First-principles data

crystal  space group  case  theory  remark  result  expt.
Mn5Si3-type Nb₅Si₃  -  neutral Nb vacancy (8-fold site), 32-atom cell, Si-rich  PBE  -  ΔEf 1.32 eV  -
Mg₂SiGeP₄  No. 82  -  GW (G0W0@PBE)  -  theoretical energy band gap 2.07 eV  -
periclase (MgO)  -  -  PBEsol  -  polycrystalline longitudinal sound velocity 9.597 km/s; S-wave velocity of the polycrystalline material 6.052 km/s; Debye characteristic temperature from elastic data 936.2 K  longitudinal speed of sound = 9.699 km/s (rock salt, 298 K, Hill average of single-crystal elastic constants, ultrasonic pulse), transverse speed of sound = 6.05 km/s (periclase, 298 K, isotropic aggregate (VRH)), Debye temperature = 950 K (cubic, single crystal)
Co₄Cu  No. 71  (001) surface, 12.2 Å film  r2SCAN  -  total magnetic moment per atom 1.44 μ_B/atom  -
rhombohedral BaTiO₃  -  -  PBE  -  theoretical largest spacing between adjacent energy levels near the Fermi level 2.364 eV; theoretical ε(lowest unoccupied) − ε(highest occupied) 2.364 eV  BaTiO3 (perovskite): band gap = 3.2 eV (approximate, undoped)
MoP  P-6m2  -  rev-vdW-DF2  -  density of electronic states g(E) within roughly 0.2 eV on either side of the Fermi level 0.383 states/eV per atom; ⟨vF⟩ 6.284 10⁵ m/s  -
PdPtTe₂  No. 12  (001) surface, 13.6 Å film  PBE  -  average nearest-neighbour interatomic distance 2.593 Å; slab thickness between the outermost nuclei 14.15 Å; minimum atomic pair distance r_min 2.564 Å  -
Au2CuSn3  P-3m1  (10-10) surface, 11.1 Å film  vdW-DF-cx  -  density of electronic states g(E) within roughly 0.2 eV on either side of the Fermi level 0.462 states/eV per atom  -
rock-salt AlN  -  -  MACE-MPA-0+D3(BJ) (machine-learned potential)  -  highest Γ-point phonon frequency of the simulation cell 741.5 1/cm  -
Sc₅InN₆  No. 65  substitutional Ge impurity at the N site (site 3 of 4), 1 in 12  MACE-MPA-0 (machine-learned potential)  -  ΔE_sub 5.59 eV  -
hexagonal close-packed Na  -  (0001) surface, 15.5 Å film  r²SCAN+D3(BJ)  -  density of electronic states g(E) within roughly 0.2 eV on either side of the Fermi level 0.473 states/eV per atom  -
SiO₂  No. 5  substitutional Ga impurity at the Si site (site 2 of 3), 1 in 8  PBEsol  -  total magnetic moment per cell 1 μB; maximum site-projected spin moment 0.170 μB  -
W3Au  Fm-3m  -  PBEsol  -  formation energy from the elements 0.55 eV per atom  -
BaSrZr2O6  Fm-3m  -  PBEsol  -  formation energy from the elements -3.37 eV per atom  -
Ge5C7  Cm  -  PBEsol  -  formation energy from the elements 0.77 eV per atom  -
SnGeSe₂  No. 26  neutral Ge interstitial, 32-atom cell, from the pure elements  SCAN  doubtful: it includes the strain energy of another functional's geometry  ΔEf 2.09 eV  -